Computed values

Ge2InTb2 [P4/mbm, tetragonal] / r²SCAN / superconducting gap variation over the Fermi surface (r2SCAN) 66 % / coherence length ξ of the defect-free superconductor calculated with the r2SCAN functional 257 nm / clean-limit London penetration depth (r2SCAN) 69 nm / r2SCAN product λ⟨ω²⟩ of EPC constant and mean square phonon frequency 117 meV² / logarithmic average phonon frequency ω_log in r2SCAN 11.3 meV
InNb4Zr2 [Cmmm, orthorhombic] / r²SCAN / superconducting gap variation over the Fermi surface (r2SCAN) 21 % / superconducting coherence length in the clean limit 5 nm / clean-limit London penetration depth (r2SCAN) 109 nm / r2SCAN product λ⟨ω²⟩ of EPC constant and mean square phonon frequency 324 meV² / logarithmic average phonon frequency ω_log in r2SCAN 10.9 meV
Bi3Sr [Pm-3m, cubic] / r²SCAN / superconducting gap variation over the Fermi surface (r2SCAN) 34 % / coherence length ξ of the defect-free superconductor calculated with the r2SCAN functional 111 nm / clean-limit London penetration depth (r2SCAN) 46 nm / r2SCAN product λ⟨ω²⟩ of EPC constant and mean square phonon frequency 39 meV² / logarithmic average phonon frequency ω_log in r2SCAN 4.2 meV
CHf6N5 [C2/m, monoclinic] / r²SCAN / superconducting gap variation over the Fermi surface (r2SCAN) 51 % / coherence length ξ of the defect-free superconductor calculated with the r2SCAN functional 195 nm / clean-limit London penetration depth (r2SCAN) 38 nm / r2SCAN product λ⟨ω²⟩ of EPC constant and mean square phonon frequency 983 meV² / logarithmic average phonon frequency ω_log in r2SCAN 27.1 meV / pair-breaking current density in the absence of defects 35 MA/cm²